Calculated properties

Within r2SCAN, a boron-for-silicon substitution paired with a phosphorus-for-silicon substitution in alpha-quartz silica (C1-symmetric defect with net charge 0) is found to have a mean distance from B to 3 O neighbours (for the defect's B) of 1.375 Å, a bond length P-O (the shortest at the defect) of 1.461 Å and a net spin moment of 0 μB. Within PBEsol at r2SCAN's lattice, B on Mg's site next to a vacancy of O in MgO (Fm-3m) (charge +3, Cs symmetry) is found to have a mean distance from B to 3 O neighbours (for the defect's B) of 1.410 Å.